MgNiSi₃ (I4mm, tetragonal) by DFT-PBEsol -> average DOS within approximately ±0.4 eV of the Fermi level 0.351 states/eV per atom
Ag₃AsS₄ (I4̄2m, tetragonal) by DFT (r2SCAN) -> volumetric mass density 4.821 g/cm³, ⟨d_NN⟩ 2.331 Å, average distance from Ag to its 4 nearest neighbors 2.546 Å
WIr8 (I4/mmm) by DFT (r2SCAN) -> a-axis length 8.189 Å, cell length c 3.851 Å
Au₅Cu₄Ga₂ (100) (C2/m, monoclinic), 8.5 Å film by optB88-vdW (remark: doubtful: it includes the strain energy of another functional's geometry) -> γ_surf 1.35 J/m^2
Sc4PtNi3 (R-3m), (11-20) surface, 8.9 Å film by DFT-PBEsol -> γ_surf 1.41 J/m^2
RuIr₂Co, (100)-cut slab, about 8 Å thick ({110} on the underlying tetragonal axes), with Ni for the outermost Ru by HISS -> magnetization M 1.19 μB per atom
In8As7Sb (R3), N substituting for As (site 2 of 3), 1 in 14 by DFT (r2SCAN) -> a-axis length 10.57 Å, cell length c 12.87 Å, average distance from the impurity site to the 4 nearest atoms 2.243 Å, volume change per atom -3.415 %
Ta2BSe2 (R-3m), sheet, 2 layers by r²SCAN+D3(BJ) -> average DOS within approximately ±0.2 eV of the Fermi level 0.306 states/eV per atom
Ag₃Pd₅ (Imm2, orthorhombic) by DFT-PBEsol -> mean atomic volume 15.3 Å^3/atom
Ru₂AlSi (P4/mmm, tetragonal), platinum incorporated on the ruthenium sublattice (Pt_Ru), 1 in 16 by rMS-RPBEl (remark: doubtful: it includes the strain energy of another functional's geometry) -> substitution energy E_sub -0.72 eV
Co₈N (111) (Fm3̄m, cubic), 12.3 Å film by hybrid DFT (HSE06) (remark: doubtful: the cells may be in different spin or electronic states, so their differences needn't come from the stated change) -> average DOS within approximately ±0.2 eV of the Fermi level 0.164 states/eV per atom, spin polarisation of the electronic states near the Fermi level 41.85 %, largest on-site spin moment 2.163 Bohr magnetons
GaAl₂PAs₂ (Immm, orthorhombic) by DFT-PBEsol -> bulk modulus K 92 GPa